DFT results

gas-phase reaction InH3(PH3) → InH3 + PH3 by PBE0-D3(BJ) => In-P bond length to the leaving ligand in the reactant 2.784 angstrom, total Wiberg-Mayer bond order to the dissociating ligand 0.49, relaxed force constant (1/compliance constant) of the scissile bond 38 N/m, q_Bader(leaving ligand) in the reactant 0.12 e, unrelaxed electronic dissociation energy 60 kJ mol⁻¹